compound  case  method  remark  net Rh growth per cycle (400 °C) [atoms/nm²]
Rh growth on Rh(111) by thermal ALD with Rh(Me-amd)(CO)2–O2–CH3OH cycles  doses: 10 Pa for 2 s then 100 Pa for 10 s then 100 Pa for 10 s, with 5 s purges, Me-amd: N,N'-dimethylacetamidinate  a mean-field microkinetic model on optB88-vdW//rev-vdW-DF2 (worse than guessing on published processes)  this model missed its lab check; the model has no sink for the precursor's carbon, so any that stays limits growth; unlimited, CVD-like growth from an endless supply of gas, with solid C favoured  36